Calculations on the reaction Ru(cymene)(chd) → Ru(cymene)* + chd* (Ru(cymene)(chd) = (1,3-cyclohexadiene)(p-cymene)ruthenium) at a full inhibitor layer of acetic acid (bound by AcOH → C2H3O2* + ½ H2; 7.6 per nm²), less one molecule per cell, on Ru(0001) (clean surface) (1.57 nm² cell, gas at 10 Pa) with transition-state theory on r2SCAN+rVV10 (remark: not checked against measurements; a surface atom is drawn up, over an unknown barrier; from a constrained structure, not a true saddle; its electronic state is in doubt; the final products' energy is unknown; with estimated vibrations) yield a log10 of the net rate per site in s⁻¹, ignoring competing reactions (150 °C) of -81.0, a log10 of the net rate per site in s⁻¹, ignoring competing reactions (250 °C) of -66.1 and a log10 of the net rate per site in s⁻¹, ignoring competing reactions (350 °C) of -55.9.
With transition-state theory on optB88-vdW//r2SCAN+rVV10, we obtain for the reaction [CH3O3S]* + Mo(CO)6 → [CH3O3S]Mo(CO)5* + CO at a full inhibitor layer of methanesulfonic acid (bound by MeSO3H → CH3SO3* + ½ H2; 5.9 per nm²) on Mo(110) (clean surface) (1.54 nm² cell, gas at 10 Pa) (remark: not checked against measurements; with estimated vibrations) a log10 of the net rate per site in s⁻¹, ignoring competing reactions (150 °C) of -12.2, a log10 of the net rate per site in s⁻¹, ignoring competing reactions (250 °C) of -10.5 and a log10 of the net rate per site in s⁻¹, ignoring competing reactions (350 °C) of -9.4.
Calculations on the reaction Ru(dmbd)(CO)3 → Ru(dmbd)(CO)2* + CO (Ru(dmbd)(CO)3 = tricarbonyl(2,3-dimethylbutadiene)ruthenium) on Mo native oxide, modeled as a-MoO₃ with 4.1 OH/nm² (1.46 nm² cell, gas at 10 Pa) with transition-state theory on optB88-vdW//r2SCAN+rVV10 (remark: r2SCAN+rVV10 missed its lab check on sticking probabilities; an approximate top, which may be no true saddle; an electron probably moves on adsorption; its electronic state is in doubt; one patch of a glass that a learned potential made) yield a log10 of the net rate per site in s⁻¹, ignoring competing reactions (150 °C) of -0.4, a log10 of the net rate per site in s⁻¹, ignoring competing reactions (250 °C) of -0.6, a log10 of the net rate per site in s⁻¹, ignoring competing reactions (350 °C) of -0.7 and a log10 of the net rate per site in s⁻¹, ignoring competing reactions (450 °C) of -0.7.
With transition-state theory on r2SCAN+rVV10, we obtain for the reaction HfCl4 → HfCl3* + Cl* at a full inhibitor layer of methanethiol (bound by MeSH → CH3S* + ½ H2; 8.1 per nm²) on W(110) (clean surface) (1.48 nm² cell, gas at 10 Pa) (remark: not checked against measurements; a product has no bond to the surface, and might desorb; other bonds change too; the inhibitors move aside, over an unknown barrier; the product can fall back, so it assumes a further step that takes 1 s; with estimated vibrations) a log10 of the net rate per site in s⁻¹, ignoring competing reactions (150 °C) of -3.8, a log10 of the net rate per site in s⁻¹, ignoring competing reactions (250 °C) of -5.8 and a log10 of the net rate per site in s⁻¹, ignoring competing reactions (350 °C) of -7.1.